DFT results

We ran DD-PBE0 on silicon replacing Hf at the (110) twin boundary in monoclinic HfO2 (q = 0, 1 solute atom per 1.15 nm²) (remark: not checked against measurements) and found that its E_seg at the most stable segregation site, relative to a substitutional site in bulk HfO2 (negative if bound) is -1.18 eV.